Simulation summary

r2SCAN predicts that the Y-Pd-Al compound YPd₄Al₃ (R-3m, rhombohedral) has a modulus of rigidity of 52.9 GPa, a modulus of elasticity of 139 GPa, a Poisson's coefficient ν of 0.31, a density of 7.41 g cm⁻³, a bulk modulus of 117 GPa and a universal anisotropic index of 0.42.

r2SCAN predicts that barium platinum oxide (Ba₃PtO₆) (C2/m, monoclinic) has a n(Ba 5p) per atom summed over filled states of 5.8, a DOS-weighted average of E − EF over occupied Ba 5p states of -11.36 eV, a n(Pt 5d) per atom summed over filled states of 7.1, a DOS-weighted average of E − EF over occupied Pt 5d states of -5.18 eV, a n(O 2p) per atom summed over filled states of 5.1 and a DOS-weighted average of E − EF over occupied O 2p states of -2.33 eV.

r²SCAN+rVV10 gives Cd₂GeSiAs₄ (I-4, tetragonal) an average electron effective mass of 0.06 m_0.

r2SCAN predicts that CrPt12Ga3 (P4/mmm) has a largest on-site spin moment (sphere-integrated) of 3.04 μ_B.